orthorhombic Zn₃SSe₂ (Cmc2₁), (100)-oriented surface, film thickness 5.9 Å by PBE+D3(BJ) (remark: doubtful: it includes the strain energy of another functional's geometry) => surface formation energy 0.6 J m-2
monoclinic magnesium metasilicate (C2/m), (100)-oriented surface, film thickness 15.6 Å by rigid-ion Morse (force field) => surface formation energy 1.2 J m-2
CsBiF6 (R-3), (11-20) surface, 12.0 Å film by DFT (PBEsol) => surface formation energy 0.1 J m-2
tetragonal NbTaN (P4/nmm), (100)-oriented surface, film thickness 4.7 Å by DFT-LDA (remark: doubtful: it includes the strain energy of another functional's geometry) => surface formation energy 3.1 J m-2
Zn2SeTe (P3m1), (11-20) surface, 4.1 Å film by PET-MAD-S 1.6 (machine-learned potential) => surface formation energy 0.3 J m-2
hexagonal ScLa₃Ge₃ (P6̄m2), (112̄0)-oriented surface, film thickness 11.7 Å by PET-OMAD-S (machine-learned potential) => surface formation energy 0.8 J m-2
trigonal Sn₂CuAuPd (P3m1), (112̄0)-oriented surface, film thickness 8.9 Å by DFT (PBEsol) => surface formation energy 0.8 J m-2
La3PTe2 (I4/mmm), (110) surface, 6.3 Å film by r2SCAN meta-GGA (remark: doubtful: it includes the strain energy of another functional's geometry) => surface formation energy 0.5 J m-2
hexagonal In₂Ca (P6₃/mmc), (112̄0)-oriented surface, film thickness 4.9 Å by DFT-LDA (remark: doubtful: it includes the strain energy of another functional's geometry) => surface formation energy 1.0 J m-2
WGe2 (I4/mmm), (001) surface, 16.6 Å film by DFT (PBEsol) (remark: doubtful: it includes the strain energy of another functional's geometry) => surface formation energy 1.8 J m-2
orthorhombic Mo₂WSi₆ (C222), (001)-oriented surface, film thickness 13.2 Å by SevenNet-0 (machine-learned potential) => surface formation energy 0.9 J m-2
orthorhombic LaBa₃As₂ (Immm), (100)-oriented surface, film thickness 4.7 Å by r2SCAN meta-GGA => surface formation energy 0.3 J m-2